Q: What does LDA (VWN) give for VSnSe4 (P-3m1)?
A: The electron spin polarization in an energy window around EF is 62.73 % and the largest local magnetic moment (spin contribution) is 1.169 μB.

Q: What does DFT (PBEsol) give for BaCaVO4 (I4mm) (+1.5% biaxial strain in the (100) plane)?
A: The electron spin polarization in an energy window around EF is 84.28 %, the largest local magnetic moment (spin contribution) is 0.735 μB, the elastic strain energy is 3.343 meV atom⁻¹ and the ⟨σ∥⟩ (tension positive) is 2.782 GPa.

Task: estimate the DFT-LDA result for Fe4Co3Pd (P4/mmm) (P4/mmm order with 33% unlike pairs).
Answer: electron spin polarization in an energy window around EF -58.69 %, largest local magnetic moment (spin contribution) 2.603 μB and energy relative to the Im-3m ordering -41.64 meV atom⁻¹

Task: estimate the optB88-vdW result for MnAuAl4 (I422, tetragonal) (remark: doubtful).
Answer: electron spin polarization in an energy window around EF 6.94 %

Task: estimate the optB88-vdW result for Mg2LaNi9 (R-3m) (-1% biaxial strain in the (0001) plane) (remark: doubtful).
Answer: electron spin polarization in an energy window around EF -13.66 %

Task: estimate the DFT (PBEsol) result for Co4BC (I422, tetragonal).
Answer: electron spin polarization in an energy window around EF -55.86 % and largest local magnetic moment (spin contribution) 1.023 μB

Q: What does DFT (PBE) give for CaCoOS (Cmcm, orthorhombic) (remark: doubtful)?
A: The electron spin polarization in an energy window around EF is -50.83 %.

Task: estimate the r2SCAN meta-GGA result for CrMoN2 (P-3m1) (P-3m1 order with 62% unlike pairs).
Answer: electron spin polarization in an energy window around EF 4.50 %

Task: estimate the DFT (PBEsol) result for FeCoCu (P3m1) (remark: doubtful).
Answer: electron spin polarization in an energy window around EF -37.38 %

Task: estimate the DFT-LDA result for Mn3Co2NiPb6 (Cmmm).
Answer: electron spin polarization in an energy window around EF -4.96 % and largest local magnetic moment (spin contribution) 2.219 μB

Task: estimate the DFT (PBEsol) result for RuCo (P3m1).
Answer: electron spin polarization in an energy window around EF -3.86 % and largest local magnetic moment (spin contribution) 1.390 μB

Q: What does optB88-vdW give for H2CoO2 (P-3m1, trigonal) (biaxial ε∥ = +1.6%, (0001) plane)?
A: The electron spin polarization in an energy window around EF is -99.93 %, the largest local magnetic moment (spin contribution) is 2.619 μB, the elastic strain energy is 2.810 meV atom⁻¹ and the ⟨σ∥⟩ (tension positive) is 2.557 GPa.